DFT results

## Cu(111) (clean surface), reaction Mo(NtBu)2(NMe2)2 → C12H29MoN4* + H* (by C-H scission; Mo(NtBu)2(NMe2)2 = bis(tert-butylimido)bis(dimethylamido)molybdenum), 1.48 nm² cell, gas at 10 Pa
transition-state theory on r²SCAN+rVV10 results
remark: this method missed its lab check on sticking probabilities
log10 of the rate constant of the reaction from the adsorbed state in s⁻¹ (250 °C): 4.4
log10 of the reverse rate constant in s⁻¹ (250 °C): 8.2
log10 of the reaction probability per collision (250 °C): -0.2

## a-HfO₂ slab with 6.7 surface OH per nm², reaction [C2H3O2]* + HfCp(OMe)3 → OMe* + [C2H3O2]Hf(C5H5)(OMe)2* (HfCp(OMe)3 = (cyclopentadienyl)trimethoxohafnium) at a full inhibitor layer of acetic acid (bound by AcOH + OH* → C2H3O2* + H2O; 6.7 per nm²), less one molecule per cell,, 1.19 nm² cell
rev-vdW-DF2//r²SCAN+rVV10 results
remark: not checked against measurements; a higher saddle may lie on the way; an unconfirmed saddle; one patch of a glass that a learned potential made
transition-state energy (relative to the separated reactants): 0.60 eV
activation barrier (from the adsorbed state): 1.24 eV

## pristine (100) surface of TiN, reaction Ru(tmm)(CO)3 → Ru(tmm)(CO)2* + CO* (Ru(tmm)(CO)3 = tricarbonyl(trimethylenemethane)ruthenium) at a full inhibitor layer of iodoethane (bound by EtI → C2H5* + I*; 1.7 per nm²), 1.78 nm² cell
rev-vdW-DF2//r²SCAN+rVV10 results
remark: not checked against measurements
reaction energy (from the separated reactants to the adsorbed products): -1.11 eV

## W(110) (clean surface), reaction [C5H4N]* + Mo(cht)(CO)3 → [C5H4N]Mo(cht)(CO)2* + CO (Mo(cht)(CO)3 = tricarbonyl(cycloheptatriene)molybdenum) at a full inhibitor layer of pyridine (bound by pyridine → C5H4N* + ½ H2; 4.7 per nm²), 1.48 nm² cell
r²SCAN+rVV10 results
remark: a spectator ligand has slipped on or left its metal; an unconfirmed saddle
reacting Mo-N distance at the transition state: 2.64 Å
reacting Mo-C distance at the transition state: 3.39 Å

## a-SiO₂ slab with 4.1 surface OH per nm², (cyclopentadienyl)tris(dimethylamido)hafnium adsorbed on a full inhibitor layer of (dimethylamino)dimethyl(octyl)silane (bound by SiMe2(nOct)(NMe2) + H* → SiC10H23* + C2H7N; 2.8 per nm²), 1.45 nm² cell
transition-state theory on r²SCAN+rVV10 results
remark: not checked against measurements; one patch of a glass that a learned potential made; the slab has a lower form; with estimated vibrations
Arrhenius activation energy of molecular desorption (250 °C): 0.95 eV
log10 of the prefactor of molecular desorption in s⁻¹ (250 °C): 19.1
log10 of the rate constant of molecular desorption in s⁻¹ (150 °C): 7.7
log10 of the rate constant of molecular desorption in s⁻¹ (250 °C): 9.9
log10 of the rate constant of molecular desorption in s⁻¹ (350 °C): 11.4

## a-Al₂O₃ slab with 7.2 surface OH per nm², reaction O-H* + MoCl5 → O-MoCl4* + HCl at a full inhibitor layer of phenylphosphonic acid (bound by PhPO3H2 + OH* → PC6H6O3* + H2O; 3.6 per nm²), 1.11 nm² cell, gas at 10 Pa
transition-state theory on optB88-vdW//r²SCAN+rVV10 results
remark: not checked against measurements; a higher saddle may lie on the way; one patch of a glass that a learned potential made; the slab has a lower form; with estimated vibrations
log10 of the rate constant of the reaction from the adsorbed state in s⁻¹ (400 °C): -17.4

## Ru(0001) (clean surface), reaction MoO2(acac)2 → MoO2(acac)* + acac* (MoO2(acac)2 = bis(acetylacetonato)dioxomolybdenum), 1.57 nm² cell
rev-vdW-DF2//r²SCAN+rVV10 results
remark: not checked against measurements
reaction energy (from the separated reactants to the adsorbed products): -3.54 eV

## Mo(110) (clean surface), reaction Mo(CO)6 → Mo(CO)5* + CO* at a full inhibitor layer of 3-hexyne (bound by hexyne → C6H9* + ½ H2; 3.3 per nm²), 1.54 nm² cell
r²SCAN+rVV10 results
remark: an unconfirmed saddle
Bader charge of the reacting C atom at the transition state: -0.05 e

## amorphous MoO₃ with 4.1 OH/nm² (model of the native oxide on Mo), bis(ethylcyclopentadienyl)ruthenium adsorbed on a full inhibitor layer of aniline (bound by aniline + OH* → C6H6N* + H2O; 2.7 per nm²), less one molecule per cell,, 1.46 nm² cell
r²SCAN+rVV10 results
remark: one patch of a glass that a learned potential made
shortest distance from the molecule's C to an inhibitor's H: 2.44 Å
height of the precursor's Ru above the undisturbed layer's top heavy atom: -1.0 Å
net Bader charge of the adsorbed molecule: 0.09 e

## amorphous Si3N4 with 4.3 NH2 and 4.3 NH per nm², carrying the product of Ru(PhEt)(Et-chd) → Ru(PhEt)* + Et-chd, reaction Ru(PhEt)* + H2 → RuH(PhEt·H)*, 1.16 nm² cell
r²SCAN+rVV10 results
remark: not checked against measurements; a lower path may exist; a spin crossing wasn't calculated; its edge-sharing tetrahedra may be unusually reactive; one patch of a glass that a learned potential made; the precursor's own reaction is doubtful; the reference surface relaxed to a lower form; the slab has a lower form; the surface rearranged as it relaxed
transition-state energy (relative to the separated reactants): 0.27 eV
largest barrier from a minimum on the path itself: 1.79 eV